DFT results

crystal	space group	system	theory	remark	substitution energy [eV]
In3Ga4AsSb6	Cm, #8	S replacing Sb (site 1 of 6), 1 in every 18 substituted	HSE06	doubtful: it includes the strain energy of another functional's geometry	-0.4
MgRh2Bi4	R-3m, #166	Ag replacing Mg, 1 in every 4 substituted	rev-vdW-DF2	doubtful: it includes the strain energy of another functional's geometry	0.9
Ti8C5	R-3m, #166	Mn replacing Ti (3-fold site), 1 in every 16 substituted	MS-B86bl	doubtful: it includes the strain energy of another functional's geometry	1.2
AlBP2	Pmn2_1, #31	Zn replacing Al, 1 in every 8 substituted	LDA	doubtful: it includes the strain energy of another functional's geometry	0.7
chalcopyrite ZnSnP2	I-42d	Mg substituting for Zn, 1 in 8	PET-MAD-S 1.6 (machine-learned potential)	-	-0.4
IrRhCuSi	F-43m, #216	Mn replacing Cu, 1 in every 8 substituted	r2SCAN	-	-0.8
In4PAsSb2	Amm2, #38	Te replacing As, 1 in every 4 substituted	SG4	doubtful: it includes the strain energy of another functional's geometry	0.1
Rb2Cd5As4	Cmcm, #63	In replacing Cd (site 3 of 3), 1 in every 20 substituted	r2SCAN	-	0.4
Sn3Ge8Si	P3m1, #156	As replacing Si, 1 in every 4 substituted	MACE-MPA-0 (machine-learned potential)	-	0.0
Ba2AgIn7	C222, #21	Sn replacing In (site 1 of 5), 1 in every 21 substituted	PET-OMat-S (machine-learned potential)	-	0.0
alpha-WO3	P4/ncc, #130	Pd replacing W, 1 in every 8 substituted	r2SCAN	-	11.7
Mg5Y3	Cmmm, #65	Ca replacing Mg (site 3 of 3), 1 in every 20 substituted	SG4	doubtful: it includes the strain energy of another functional's geometry	0.8
Ag2CuAsO4	P1	Au substituting for Ag (8-fold site), 1 in 10	PBEsol	-	1.0
PtPd9Sn2	P4/mmm, #123	In replacing Sn, 1 in every 4 substituted	OFR2	doubtful: it includes the strain energy of another functional's geometry	0.0
OsCl4	Cmmm, #65	Sb replacing Os, 1 in every 6 substituted	rVV10	-	-1.3
LaYOs4	F-43m, #216	Sr replacing Y, 1 in every 4 substituted	MACE-MPA-0 (machine-learned potential)	-	1.8